Calculations on La8Sb2Se5S (Cm) (far pair) with PET-MAD-S 1.6 (machine-learned potential) yield an interaction energy of the pair (negative for attraction) of 0.017 eV.
With HSE06, we obtain for Ga6Al15Si2P19 (Cm) (close pair) (remark: doubtful: it includes the strain energy of another functional's geometry) an interaction energy of the pair (negative for attraction) of -0.817 eV.
Calculations on Ag9Cu9Al16In2 (Cm) (middle pair) with r²SCAN+rVV10 (remark: doubtful: it includes the strain energy of another functional's geometry) yield an interaction energy of the pair (negative for attraction) of -0.128 eV.
With BEEF-vdW, we obtain for triclinic Mn$_6$Ca$_3$S$_2$I$_{16}$ (P1) (pair in the far arrangement) (remark: doubtful: it includes the strain energy of another functional's geometry) an interaction energy of the pair (negative for attraction) of -0.168 eV.
With r2SCAN, we obtain for triclinic Al$_{10}$Pb$_2$Ga$_{13}$N$_{25}$ (P1) (pair in the far arrangement) (remark: doubtful: the cell isn't fully relaxed) an interaction energy of the pair (negative for attraction) of -0.180 eV.
Calculations on orthorhombic In$_5$ZnAs$_5$Sb (Fmm2) (middle pair) with PBEsol (remark: doubtful: the reference from which the result counts may be unsound) yield an interaction energy of the pair (negative for attraction) of -0.072 eV.
With r²SCAN+D3(BJ)-ATM, we obtain for monoclinic Zn$_6$Mg$_2$S$_2$Te$_5$I (Cm) (pair in the far arrangement) (remark: doubtful: it includes the strain energy of another functional's geometry) an interaction energy of the pair (negative for attraction) of -0.845 eV.
With r2SCAN, we obtain for tetragonal AgFe$_5$Ge$_2$ (P$\bar{4}$m2) (middle pair) (remark: doubtful) an interaction energy of the pair (negative for attraction) of -0.047 eV.
Calculations on monoclinic Ga$_2$In$_5$CdAs$_6$Sb$_2$ (Cm) (pair in the far arrangement) with r²SCAN-L (remark: doubtful: it includes the strain energy of another functional's geometry) yield an interaction energy of the pair (negative for attraction) of 0.006 eV.
With MS0, we obtain for tetragonal In$_7$YP$_8$ (P4/mmm) (pair in the far arrangement) (remark: doubtful: it includes the strain energy of another functional's geometry) an interaction energy of the pair (negative for attraction) of -0.070 eV.
With PET-OMAD-S (machine-learned potential), we obtain for triclinic Sn$_4$Sc$_4$Mg$_4$PN$_{11}$ (P1) (pair in the far arrangement) an interaction energy of the pair (negative for attraction) of -0.626 eV.
With PBEsol, we obtain for triclinic GaCd$_4$P$_7$ (P1) (pair in the far arrangement) an interaction energy of the pair (negative for attraction) of -0.341 eV.